gas-phase abstraction Ru(MeCp)2 + OH → Ru(cyclo[C(CH2)CHCHCHCH])(MeCp) + H2O by transition-state theory with Eckart tunneling on r2SCAN-D4//ωB97X-D3(BJ) (remark: not checked against measurements; overstated, as the saddle lies below the reactants) → base-10 logarithm of the limiting high-pressure rate constant k∞ in cm³ molecule⁻¹ s⁻¹ at 100 °C -9.3, base-10 logarithm of the limiting high-pressure rate constant k∞ in cm³ molecule⁻¹ s⁻¹ at 200 °C -9.5, base-10 logarithm of the limiting high-pressure rate constant k∞ in cm³ molecule⁻¹ s⁻¹ at 300 °C -9.8, base-10 logarithm of the limiting high-pressure rate constant k∞ in cm³ molecule⁻¹ s⁻¹ at 400 °C -10.2
otherwise H-covered Ge(001)-2×1, reaction SiHCl3(g) → SiHCl2* + Cl* (dissociative adsorption; SiHCl2 goes to the Ge atom and Cl to the Ga atom) at the two atoms of one dimer (bare Ge and bare Ga), 2.56 nm² cell by HSE06-D3(BJ)//r2SCAN+rVV10 (remark: not checked against measurements) → adsorption energy of the reactant before it reacts (negative values mean binding) -0.69 eV